Simulation summary

K₂VCl₃F(010) surface (space group Immm, #71), d_slab = 4.9 Å
functional: DFT-HSE06
remark: not the ground state
calculated band gap: 3.14 eV

LaRh6Si4 (space group P-6m2)
functional: DFT-PBEsol
D(E) averaged from about 0.4 eV below to about 0.4 eV above E_F: 0.363 states/eV per atom

KMnCl₃(100) surface (space group P4/mbm, #127), d_slab = 3.4 Å
functional: HSE03
remark: not the ground state
maximum local spin moment: 4.569 Bohr magnetons

TaCuZn₂ (space group Cmmm, #65)
functional: DFT-r2SCAN
Debye temperature (elastic): 340.6 K

Mg₂CuInSe₄ (space group Cm, #8), neutral vacancy on the In sublattice (V_In), 32-atom simulation cell
functional: r²SCAN+D3(BJ)-ATM
remark: doubtful: the moment doesn't fit the electron count, so bands are partly filled on this k-mesh
calculated maximum gap around the Fermi energy: 0.573 eV
calculated energy gap between occupied and unoccupied states: 0.000 eV

Cr2Hf2C3 (space group C2/m)
functional: DFT-r2SCAN
Debye temperature (elastic): 554.1 K

PdPtNi₄B₂ (space group Amm2, #38)
functional: AM05
remark: doubtful: it includes the strain energy of another functional's geometry
formation energy per atom: -0.29 eV/atom

GdCu₂In (space group Fm3̄m, #225)
functional: PBEsol+SOC
calculated band gap: 0.00 eV

ordered In₀.₂₅Ga₀.₅Al₀.₂₅Sb (space group I4̄2m, #121), neutral interstitial H atom (Hᵢ), 32-atom simulation cell
functional: DFT-r2SCAN
maximum displacement of a host atom from its unrelaxed position: 0.504 angstrom

ordered PbSe₀.₅Te₀.₅(110) surface (space group P2/m, #10), d_slab = 11.5 Å
functional: WC
valence band maximum below the vacuum level: 4.54 eV

BaSrPbF₆ (space group Imm2, #44)
functional: HSE06+BSE
ground-state direct-exciton binding energy: 1.504 eV
optical gap (lowest bright exciton): 5.175 eV
refractive index at λ = 589 nm from the Bethe–Salpeter equation: 1.721

Sr₂Au₆Ge₃ (space group P31m, #157)
functional: DFT-r2SCAN
D(E) averaged from about 0.4 eV below to about 0.4 eV above E_F: 0.370 states/eV per atom